Ta3NbN4O4 in C2 | PBE0 (remark: doubtful: it includes the strain energy of another functional's geometry) | mixing enthalpy with respect to I41md TaNO and I41md NbNO: 0.084 meV per atom